| Crystal | Space group | System | Functional | Remark | Result |
|---|---|---|---|---|---|
| 180° domain wall on the (010) plane of Pca2_1 HfO2 | - | tetragonal pattern retained, half-cell shift of the polar layers, ε_a = +1.5% and ε_b = 0% normal to the polar axis | r²SCAN+rVV10 | not checked against measurements | theoretical band-gap energy (of a single domain, on the supercell's k-mesh) 4.98 eV; theoretical band-gap energy (with the walls, on the supercell's k-mesh) 4.94 eV; ΔE_VBM relative to a single domain 0.05 eV; conduction band minimum relative to that of a single domain 0.01 eV |
| low-cristobalite SiO2(101) (single-silanol coverage: 4.9 nm⁻²) | - | band of the O-H stretch of OH bonded to Hf and Si (one mode per cell) at the reacting site after the step O-Hf(NEtMe)(OH)2* + H2O → O-Hf(OH)3* + HNEtMe (earlier: Hf(NEtMe)4 binds at O-H and loses NEtMe as HNEtMe, then H2O replaces the grafted group's NEtMe with OH, releasing HNEtMe (twice)), slab model with a cell area of 1.6 nm² | GGA-PBEsol | not checked against measurements; the product may have lower forms | integrated IR absorption intensity per cell, polarised along the surface normal 20 km/mol |
| diamond-cubic Ge | Fd-3m | Hg_Ge center, at the measured lattice, charge 0, spin 1, about C3v symmetry, nucleus: Ge with 3 Ge at 2.43 Å and 1 Hg at 2.50 Å, 2.5 Å from the atom with the most spin | HSE06 hybrid DFT | the ground state is unsure; probably depends on the cell's size; sensitive to the k-mesh | net unpaired spin inside the atomic Voronoi polyhedron 0.006 electrons; N_s↑ − N_s↓ in the atom's PAW sphere -0.003 electrons; N_p↑ − N_p↓ in the atom's PAW sphere -0.001 electrons; d-projected spin magnetization within the atom's PAW sphere 0.004 electrons |
| wurtzite AlN | P63mc | Li_Al-Be_Al, charge -1, spin 1, about C1 symmetry, nucleus: N with 3 Al at 1.89 to 1.90 Å and 1 Li at 2.30 Å, 3.44 Å from the atom with the most spin | DD-PBE0 on HSE06 geometries | - | a_iso(¹⁴N) 10.3 MHz; dipolar hyperfine coupling T of ¹⁴N (A∥ = A_iso + 2T) 17.0 MHz; C_Q(¹⁴N) 5.34 MHz; net unpaired spin inside the atomic Voronoi polyhedron 0.727 electrons |
| InAs | F-43m | tensile loading in the [210] direction, uniaxial stress state | r2SCAN meta-GGA | - | stored elastic energy at 15% elongation 114.9 meV/atom; stored elastic energy at 17.5% elongation 150.4 meV/atom; stored elastic energy at 20% elongation 188.1 meV/atom; stored elastic energy at 22.5% elongation 226.7 meV/atom; stored elastic energy at 24% elongation 250.3 meV/atom; stored elastic energy at 25% elongation 264.8 meV/atom |
| F-doped Σ19 (116)[1-10] symmetric tilt grain boundary in bcc W | - | preferred interstitial site, areal solute density 1/0.62 nm⁻² | r2SCAN meta-GGA | this method missed its lab check | segregation energy from substitutional solution in bulk tungsten (negative when the solute is bound) -3.92 eV |
| aqueous [FeCl3(OH)(H2O)]⁻ | - | trigonal bipyramidal, sextet | ωB97M-V/SMD//B3LYP-D4 with no outer waters | - | highest occupied MO energy -9.872 eV; E(LUMO) (may correspond to a diffuse state) -0.932 eV; continuum solvation energy -230.9 kJ mol⁻¹; dipole moment μ about the centre of mass 4.78 D |
| monoclinic ZrO2 | P21/c | As_O center, 3-coordinate O site, mean O–Zr bond length 2.09 Å, spin-only moments 0 μB (charge +1) and 1 μB (charge 0), charge +1 in a higher-lying local minimum | HSE06 hybrid DFT | it has rearranged away from the named sites; one charge is never the lowest (negative U) | charge-state transition level (+/0) referenced to the VBM 3.74 eV; charge-state transition level (+/0) under the CBM 1.55 eV |